| compound | space group | method | bulk modulus [GPa] |
|---|---|---|---|
| NbRe<sub>4</sub>Ta<sub>2</sub>W<sub>2</sub> | I4/mmm, tetragonal | DFT-r2SCAN | 306 |
| TcAl | P4/mmm | DFT-r2SCAN | 185 |
| Hf<sub>3</sub>N<sub>6</sub>Sc<sub>2</sub> | C2/m, monoclinic | DFT-r2SCAN | 202 |
| Sc7SiS5 | Cmcm | DFT-r2SCAN | 100 |
| CsPt<sub>2</sub>Zn<sub>3</sub> | Cmcm, orthorhombic | DFT-r2SCAN | 70 |
| B<sub>4</sub>ReU | P2/m, monoclinic | DFT-r2SCAN | 247 |
| CaSb<sub>3</sub>YZr | Imm2, orthorhombic | DFT-r2SCAN | 61 |
| K2Cd2AsI3 | P-4m2 | r2SCAN+rVV10 | 22 |
| Na8GdGa5Ge6O24(BH4)2 | P-4 | DFT-r2SCAN | 47 |
| RbAlTiO4 | P21/m | r2SCAN+rVV10 | 104 |
| O<sub>40</sub>PbSn<sub>4</sub>TcTi<sub>14</sub> | P-1, triclinic | DFT-r2SCAN | 193 |
| Ce<sub>4</sub>GdRb<sub>7</sub>S<sub>12</sub> | P2/m, monoclinic | r2SCAN+rVV10 | 40 |
| Ni2Zn3Ge | Fd-3m | r2SCAN+rVV10 | 146 |
| CdF<sub>6</sub>MgRb<sub>2</sub> | P4/mmm, tetragonal | DFT-r2SCAN | 71 |
| CoSi<sub>5</sub>Tc<sub>7</sub>W<sub>3</sub> | R3m, rhombohedral | DFT-r2SCAN | 281 |
| Cu<sub>23</sub>O<sub>12</sub> | P222, orthorhombic | DFT-r2SCAN | 101 |
| KN<sub>5</sub>Ta<sub>2</sub>W<sub>2</sub> | P-6m2, hexagonal | DFT-PBEsol | 260 |
| Ac<sub>2</sub>Al<sub>2</sub>BaO<sub>9</sub>Ti | Cmmm, orthorhombic | DFT-r2SCAN | 192 |
| BaPdO2 | Pnma | DFT-r2SCAN | 58 |
| As<sub>2</sub>Rh<sub>3</sub>Se<sub>4</sub> | Pbca, orthorhombic | DFT-r2SCAN | 133 |
| NiO<sub>6</sub>Ti<sub>2</sub> | P4<sub>2</sub>/mnm, tetragonal | r2SCAN+U | 234 |
| Cs<sub>3</sub>NaSe | Pm-3m, cubic | r2SCAN+rVV10 | 8 |
| ReTi<sub>2</sub> | I4/mmm, tetragonal | DFT-r2SCAN | 166 |
| Fe<sub>2</sub>Si<sub>2</sub>Tm | I4/mmm, tetragonal | DFT-r2SCAN | 135 |